Computed values

[harmonic transition-state theory on rev-vdW-DF2] CCCCC(a) → CCC(a) + C2(a) on the molybdenum (110) surface (remark: this method missed its lab check on barriers): lg(k_fwd/s⁻¹) at 200 °C = 7.4, lg(k_fwd/s⁻¹) at 300 °C = 8.5, lg(k_fwd/s⁻¹) at 400 °C = 9.2, log₁₀(k_−1/s⁻¹), reverse step, per site with θ = 1 for each reacting adsorbate, T = 300 °C = 0.7
[harmonic transition-state theory on optB88-vdW//rev-vdW-DF2] loss of one H atom from adsorbed CH3C(C)C(C)CH to the Ru(10-11) surface, leaving CH2C(C)C(C)CH* and H* (remark: the same calculation in rev-vdW-DF2 missed its lab check on barriers): lg(k_fwd/s⁻¹) at 200 °C = 7.1, lg(k_fwd/s⁻¹) at 300 °C = 8.0, lg(k_fwd/s⁻¹) at 400 °C = 8.7, log₁₀(k_−1/s⁻¹), reverse step, per site with θ = 1 for each reacting adsorbate, T = 300 °C = 6.2
[harmonic transition-state theory on rev-vdW-DF2] the reaction CH3C* + O* → CH2C* + OH* on Rh(111) (remark: this method missed its lab check on barriers): log10 of the forward rate constant in s⁻¹ at 200 °C, per site at unit coverages = -1.3, log10 of the forward rate constant in s⁻¹ at 300 °C, per site at unit coverages = 1.1, log10 of the forward rate constant in s⁻¹ at 400 °C, per site at unit coverages = 2.9, log₁₀(k_−1/s⁻¹), reverse step, per site with θ = 1 for each reacting adsorbate, T = 300 °C = 5.7